Calculated properties

Cr at the (11-24)[1-100] symmetric tilt grain boundary in hcp Ru (one solute atom per 0.65 nm²) was studied in PBEsol (remark: only its sign in r2SCAN was checked against measurements), where its ΔW_sep per solute atom (Rice-Wang), solute at the most stable site of either fracture surface, negative for embrittlement equals 0.26 eV. GaMe3 adsorbed on bare β-Si3N4(10-10) (coverage 0.76 per nm², reacted: split into GaCH3 (on N) and 2 × CH3 (on Si), 2 Ga-C bonds opened) was studied in r2SCAN+rVV10 (remark: not checked against measurements; other products may be lower), where its adsorption energy with surface reaction, referenced to the gas-phase molecule (exothermic negative) equals -7.35 eV. Within r2SCAN+rVV10, a Ga atom (bonded to 3 C, and to O of the surface) of intact adsorbed GaMe3 on a-Si2N2O whose surface holds 1.7 NH2, 3.4 OH and 3.4 NH per nm² (coverage 0.85 per nm²) (remark: one small patch, and a learned potential made the glass; the surface is metastable, as it has a lower form) is found to have a shortest Ga–C bond length of 1.97 Å, a d_max(Ga–C) of 1.98 Å, a Ga–O bond length to the surface of 2.16 Å and a z − z(top heavy atom of the adsorbate-free surface) of 0.9 Å. Within harmonic transition-state theory on rev-vdW-DF2, the reaction AlH(CH3)2* → AlH(CH3)* + CH3* on Al/Ni-terminated NiAl(110) precovered with 2.4 dmap per nm² (1.64 nm² cell, dmap: 1-dimethylamino-2-propoxide) (remark: this method missed its lab check on clean surfaces' barriers; the layer has a lower arrangement that the search missed; any barrier to entering the layer is left out) is found to have a log10 of the probability of reaction per impinging gas molecule at 300 °C, provided the layer does not block it of 0.0.